Computed values

r²SCAN+rVV10 run on bare Ir(111) slab, reaction HfCl4 → HfCl3* + Cl* at a full inhibitor layer of aniline (bound by aniline → aniline*; 1.3 per nm²), less one molecule per cell,, slab cell with a surface area of 1.59 nm² finished: net Bader charge of the reacting Ir atom at the TS = 0.02 e, net Bader charge of the reacting Hf atom at the TS = 2.23 e, net Bader charge of the reacting Cl atom at the TS = -0.49 e